{"formula": "amorphous InGaZnO4", "case": "O atom (bonded to 2 In and 2 Zn; 3.12 Å from the defect) at an O vacancy holding two H (charge +2; as one H on metal and a hydroxyl; the missing O was bonded to 3 In and 1 Zn; nearest metals In at 2.0 Å, In at 2.3 Å, In at 2.4 Å, Zn at 2.4 Å and Zn at 3.0 Å)", "xc": "r2SCAN meta-GGA", "remark": "such values missed their lab check; a learned potential made the glass", "¹⁷O NMR quadrupolar coupling parameter C_Q [MHz]": 4.04, "quadrupolar asymmetry parameter ηQ": 0.69}
{"formula": "methylated amorphous SiO2 (a model of SiOCH), with 2.8 Si-CH3 and 1.4 OH per nm²", "case": "reaction O-H* + Ru(EtCp)2 → O-Ru(EtCp)* + EtCpH (Ru(EtCp)2 = bis(ethylcyclopentadienyl)ruthenium) at a full inhibitor layer of (dimethylamino)dimethyl(3,3,3-trifluoropropyl)silane (bound by SiMe2(C2H4CF3)(NMe2) + H* → SiC5H10F3* + C2H7N; 0.7 per nm²), 1.45 nm² cell", "xc": "r2SCAN+rVV10", "remark": "an unconfirmed saddle; includes a rearrangement of the surface; one patch of a glass that a learned potential made; the slab may have a lower form", "Bader charge on the reacting O atom in the transition state [e]": -1.44, "Bader charge on the reacting H atom in the transition state [e]": 0.44, "Bader charge on the reacting Ru atom in the transition state [e]": 0.80, "Bader charge on the reacting C atom in the transition state [e]": -0.18}
{"formula": "2H-WS2", "case": "Ag incorporated on the W sublattice", "xc": "r2SCAN+rVV10", "remark": "the spin is unsure; a lower state may be missing", "number of unpaired electrons in the -2 charge state": 1, "on-site magnetic moment of Ag in the -2 charge state, integrated over the PAW sphere [μ_B]": 0.07}
{"formula": "O vacancy with added H near the amorphous SiO2/amorphous InGaZnO4 interface (model 2)", "case": "3.2 Å into the amorphous InGaZnO4 from interface 1", "xc": "TASK", "remark": "one site in one model; shallow levels aren't counted; the passivant doesn't stay bonded at the defect; includes a wider rearrangement of the stack", "energetically favored charge state with the Fermi level at the top of the valence band of amorphous InGaZnO4 [e]": 3, "stable charge state at the CBM of amorphous InGaZnO4 [e]": 1}